First-principles data

Crystal  System  Method  Remark  ΔΔE_TS (covered − clean, each vs. gas phase) [eV]
reaction Si2H6* → 2 SiH3* on Ni/Si-terminated NiSi(111) precovered with 2.6 Si per nm²  1.16 nm² surface supercell  optB88-vdW//rev-vdW-DF2  the same calculation in rev-vdW-DF2 missed its lab check on clean surfaces' barriers; it binds differently on the clean surface  0.10
reaction Cu(hfac)2* → Cu(hfac)* + hfac* on Al-terminated θ-CuAl2(001) precovered with 3.8 CH3 per nm²  1.83 nm² cell, hfac: hexafluoroacetylacetonate  RPBE//rev-vdW-DF2  the saddle has no imaginary mode on a rigid slab; the surface itself rearranges; the search may have missed a lower arrangement of the layer; it binds differently on the clean surface  1.53
reaction Rh(acac)(cod)* → Rh(CH3C(O)CHC(CH2)O)(cod)* + H* on Rh(111) precovered with 5.7 NH per nm²  1.57 nm² cell, acac: acetylacetonate, cod: 1,5-cyclooctadiene  r²SCAN+rVV10//rev-vdW-DF2  the same calculation in rev-vdW-DF2 missed its lab check on clean surfaces' barriers; the slab's lower magnetic state isn't used; it binds differently on the clean surface  2.29
the reaction Ni(iPr-amd)2* → Ni(CH3CH(CH2)NC(CH3)NCH(CH3)CH3)(iPr-amd)* + H* on Al/Ni-terminated NiAl(110) precovered with 8.5 H per nm²  1.64 nm² cell, iPr-amd: N,N'-diisopropylacetamidinate  r²SCAN+rVV10//rev-vdW-DF2  the same calculation in rev-vdW-DF2 missed its lab check on clean surfaces' barriers; the clean surface was searched harder than the layer; it binds differently on the clean surface  1.59
the reaction TiI4* → TiI3* + I* on Si-terminated C54-TiSi2(111) precovered with 17.6 Ti per nm²  1.36 nm² cell  r²SCAN+rVV10//rev-vdW-DF2  the same calculation in rev-vdW-DF2 missed its lab check on clean surfaces' barriers; the clean surface's value is doubtful  -5.19
reaction Ru(C6H6)(chd)* → Ru(cyclo[CCHCHCHCHCH])(chd)* + H* on Ru(0001) precovered with 7.5 O per nm²  1.59 nm² cell, chd: 1,3-cyclohexadiene  RPBE//rev-vdW-DF2  the barrier may be too high, as the path starts above the reactants' lowest state  0.74
elementary step CH3OH* + F* ⟶ CH3O* + HF* on F-precovered Mo(110) at 10.7 F per nm²  1.12 nm² surface supercell  r²SCAN+rVV10//rev-vdW-DF2  the same calculation in rev-vdW-DF2 missed its lab check on clean surfaces' barriers; the layer has a lower arrangement that the search missed  -0.02
Cl transfer to the surface (SiH2Cl2* → SiH2Cl* + Cl*) on the Si-terminated NbSi2(10-12) slab with a preadsorbed I layer of 5.2 atoms nm⁻²  1.53 nm² surface supercell  optB88-vdW//rev-vdW-DF2  the same calculation in rev-vdW-DF2 missed its lab check on clean surfaces' barriers; the surface itself rearranges; it binds differently on the clean surface  1.11
reaction Ir(MeCp)(chd)* → Ir(cyclo[C(CH2)CHCHCHCH])(chd)* + H* on Ir(111) precovered with 3.7 NH per nm²  1.61 nm² cell, chd: 1,3-cyclohexadiene  optB88-vdW//rev-vdW-DF2  the same calculation in rev-vdW-DF2 missed its lab check on clean surfaces' barriers; the search may have missed a lower arrangement of the layer; it binds differently on the clean surface  0.69
reaction Co(cyclo[CCHCHCHCH])* → Co* + cyclo[CCHCHCHCH]* on Co/Si-terminated CoSi(100) precovered with 15.4 Si per nm²  1.17 nm² surface supercell  r²SCAN+rVV10//rev-vdW-DF2  the same calculation in rev-vdW-DF2 missed its lab check on clean surfaces' barriers; the barrier may be too high, as the path starts above the reactants' lowest state; the saddle has no imaginary mode on a rigid slab; the slab's lower magnetic state isn't used; the clean surface's value is doubtful  -1.04
elementary reaction SiH4* → SiH3* + H* on Si-terminated MoSi2(112) (tetragonal phase) at a preadsorbed Si coverage of 16.9 nm⁻²  1.24 nm² surface supercell  optB88-vdW//rev-vdW-DF2  the same calculation in rev-vdW-DF2 missed its lab check on clean surfaces' barriers; the layer has a lower arrangement that the search missed; the surface itself rearranges; counts from the reactant's rearranged layer; it binds differently on the clean surface  -0.22
reaction OH* → H* + O* on Al-terminated RuAl(100) precovered with 20.5 O per nm²  1.07 nm² surface supercell  optB88-vdW//rev-vdW-DF2  the same calculation in rev-vdW-DF2 missed its lab check on clean surfaces' barriers; the layer has a lower arrangement that the search missed; the barrier may be too high, as the path starts above the reactants' lowest state; the saddle has no imaginary mode on a rigid slab; the surface itself rearranges; may include a further rebuilding of the surface  0.59